Computed values

formula & symmetry & theory & remark & theoretical band gap [eV] \\
\hline
monoclinic NaLaMgSb2 & P21/m, No. 11 & HSE06 & - & 1.17 \\
trigonal HfMo2O8 & P-3m1, No. 164 & r2SCAN+D4 & - & 3.78 \\
arsenopyrite-type RhSb2 & - & r2SCAN & - & 0.06 \\
LaCuS2 & P21/c & an optimally tuned hybrid with spin-orbit coupling & - & 2.43 \\
monoclinic BiScS2I2 & P21/m, No. 11 & HSE06 & - & 2.60 \\
orthorhombic KAg2Br3 & Immm, No. 71 & HSE06 & - & 2.38 \\
CsKAu2S4 & P4/mnc & HSE06 & - & 2.07 \\
BaMgI4 & I-4 & G0W0 with spin-orbit coupling & - & 5.00 \\
tetragonal CsMg4As3 & P4/mmm, No. 123 & HSE06 & - & 1.77 \\
SmPdTl & P-62m & PBE & 4f levels left out & 0.00 \\
monoclinic RaPtI6 & C2/c, No. 15 & HSE06 & - & 1.30 \\
orthorhombic RbBaI3 & Pnma, No. 62 & HSE06 & - & 4.97 \\
monoclinic SI2O6 & C2/c, No. 15 & HSE06 & - & 3.08 \\
monoclinic LiBi2SbO6 & P2/c, No. 13 & HSE06 & - & 4.18 \\
monoclinic NaLi3Zn2O4 & C2, No. 5 & HSE06 & - & 3.89 \\
Cs3VSe4 & I-43m & PBE & - & 1.42 \\